Formula	Symmetry	Case	Functional	Result
ordered Zr₀.₅Ti₀.₅Te₂	P2/m	two-dimensional crystal, 1 layer	PBE+D3(BJ)	energy of cleavage 0.61 J m-2
Mg2BeCd2Te5	Cm	S substituting for Te (site 3 of 5), 1 in 15	r²SCAN	lattice parameter a 7.680 Å; cell length b 4.435 Å; c 18.53 Å; average nearest-neighbor distance at the 4-coordinate dopant site 2.505 Å; volumetric strain based on volume per atom -2.600 %